Crystal & Space group & Functional & In-site bond length averaged over the 2 nearest neighbours [Å] \\
\hline
SnIn2Zn6Sc6 & #12 & r2SCAN & 2.771 \\